Simulation summary

monoclinic Ba3MgMo2O9 (barium magnesium molybdenum oxide) (No. 5) was studied in r2SCAN+U, where its mean Ba on-site force constant equals 114 N/m, its mean Mg on-site force constant equals 136 N/m, its mean Mo on-site force constant equals 505 N/m and its mean O on-site force constant equals 175 N/m.
monoclinic PuH2CP2O6 (No. 12) was studied in r2SCAN meta-GGA, where its mean Pu on-site force constant equals 307 N/m, its mean H on-site force constant equals 217 N/m, its mean C on-site force constant equals 695 N/m, its mean P on-site force constant equals 910 N/m and its mean O on-site force constant equals 323 N/m.
Within r2SCAN+U, Mn2GeO4 (Pnma) is found to have a mean Mn on-site force constant of 135 N/m, a mean Ge on-site force constant of 572 N/m and a mean O on-site force constant of 216 N/m.
orthorhombic K3Pt2O4 (potassium platinum oxide) (No. 63) was studied in r2SCAN meta-GGA, where its mean K on-site force constant equals 43 N/m, its mean Pt on-site force constant equals 419 N/m and its mean O on-site force constant equals 179 N/m.
monoclinic Ba2SrBiO6 (barium strontium bismuth oxide) (No. 14) was studied in r2SCAN meta-GGA, where its mean Ba on-site force constant equals 69 N/m, its mean Sr on-site force constant equals 127 N/m, its mean Bi on-site force constant equals 289 N/m and its mean O on-site force constant equals 112 N/m.
Within r2SCAN meta-GGA, monoclinic Cu1 La1 S1 Se1 (No. 14) is found to have a mean La on-site force constant of 114 N/m, a mean Cu on-site force constant of 53 N/m, a mean Se on-site force constant of 94 N/m and a mean S on-site force constant of 114 N/m.
1H-CaAlSi (No. 187) was studied in r2SCAN meta-GGA, where its mean Ca on-site force constant equals 63 N/m, its mean Al on-site force constant equals 133 N/m and its mean Si on-site force constant equals 134 N/m.
ScSnTaO6 (P42nm) was studied in r2SCAN meta-GGA, where its mean Sc on-site force constant equals 236 N/m, its mean Sn on-site force constant equals 405 N/m, its mean Ta on-site force constant equals 457 N/m and its mean O on-site force constant equals 223 N/m.
Within r2SCAN meta-GGA, triclinic Ge1 Si7 Ti4 (No. 2) is found to have a mean Ti on-site force constant of 212 N/m, a mean Ge on-site force constant of 180 N/m and a mean Si on-site force constant of 160 N/m.
Within r2SCAN+U, orthorhombic F3 O1 W1 (No. 19) is found to have a mean W on-site force constant of 701 N/m, a mean O on-site force constant of 277 N/m and a mean F on-site force constant of 165 N/m.
tetragonal Ga2 S1 Se2 (No. 109) was studied in r2SCAN+rVV10, where its mean Ga on-site force constant equals 171 N/m, its mean Se on-site force constant equals 143 N/m and its mean S on-site force constant equals 128 N/m.
Within r2SCAN+rVV10, monoclinic F6 Ge1 Zr1 (No. 13) is found to have a mean Zr on-site force constant of 428 N/m, a mean Ge on-site force constant of 166 N/m and a mean F on-site force constant of 118 N/m.
triclinic Pd2CrO6 (palladium chromium oxide) (No. 2) was studied in r2SCAN+rVV10, where its mean Pd on-site force constant equals 597 N/m, its mean Cr on-site force constant equals 280 N/m and its mean O on-site force constant equals 224 N/m.
mitrofanovite Pt3Te4 (R-3m) was studied in r2SCAN+rVV10, where its mean Pt on-site force constant equals 198 N/m and its mean Te on-site force constant equals 137 N/m.
monoclinic EuCl3·6H2O (No. 13) was studied in r2SCAN+rVV10, where its mean Eu on-site force constant equals 226 N/m, its mean O on-site force constant equals 565 N/m, its mean H on-site force constant equals 263 N/m and its mean Cl on-site force constant equals 50 N/m.
tetragonal ZnIn2SnAs4 (zinc indium tin arsenide) (No. 121) was studied in r2SCAN+rVV10, where its mean Zn on-site force constant equals 95 N/m, its mean In on-site force constant equals 136 N/m, its mean Sn on-site force constant equals 163 N/m and its mean As on-site force constant equals 154 N/m.
Within r2SCAN+rVV10, Pb2HgCrO6 (P-1) is found to have a mean Pb on-site force constant of 116 N/m, a mean Hg on-site force constant of 239 N/m, a mean Cr on-site force constant of 966 N/m and a mean O on-site force constant of 217 N/m.
monoclinic YCu3V4O12 (yttrium copper vanadium oxide) (No. 12) was studied in r2SCAN+U, where its mean Y on-site force constant equals 126 N/m, its mean Cu on-site force constant equals 185 N/m, its mean V on-site force constant equals 291 N/m and its mean O on-site force constant equals 181 N/m.
W3Mo (Fm-3m) was studied in r2SCAN meta-GGA, where its mean W on-site force constant equals 289 N/m and its mean Mo on-site force constant equals 279 N/m.
shirokshinite (KNaMg2Si4O10F2) was studied in r2SCAN meta-GGA, where its mean K on-site force constant equals 20 N/m, its mean Na on-site force constant equals 112 N/m, its mean Mg on-site force constant equals 206 N/m, its mean Si on-site force constant equals 751 N/m, its mean O on-site force constant equals 360 N/m and its mean F on-site force constant equals 105 N/m.
Within r2SCAN+rVV10, rhombohedral Bi1 Cu1 P2 Se6 (No. 148) is found to have a mean Bi on-site force constant of 94 N/m, a mean Cu on-site force constant of 69 N/m, a mean P on-site force constant of 271 N/m and a mean Se on-site force constant of 118 N/m.
Within r2SCAN meta-GGA, MgMoN2 (P63/mmc) is found to have a mean Mg on-site force constant of 180 N/m, a mean Mo on-site force constant of 584 N/m and a mean N on-site force constant of 296 N/m.
Within r2SCAN+U, Rb2LiFeF6 (Fm-3m) is found to have a mean Rb on-site force constant of 61 N/m, a mean Li on-site force constant of 26 N/m, a mean Fe on-site force constant of 327 N/m and a mean F on-site force constant of 92 N/m.
G-phase Hf6Co7Al16 was studied in r2SCAN meta-GGA, where its mean Hf on-site force constant equals 153 N/m, its mean Co on-site force constant equals 148 N/m and its mean Al on-site force constant equals 158 N/m.